Computed values

According to DFT (r2SCAN), gadolinium metaborate (space group R-3c, rhombohedral) has a calculated E_gap of 4.69 eV.
At the r2SCAN+rVV10 level, O6Sb3Sc (space group P21, monoclinic) shows a calculated E_gap of 2.66 eV.
At the DD-RSH-CAM level, α-LiAlO2 (space group R-3m) shows a calculated E_gap of 10.63 eV.
According to hybrid DFT (HSE06), Ag4Hf3S8 (space group P213, cubic) has a calculated E_gap of 2.18 eV.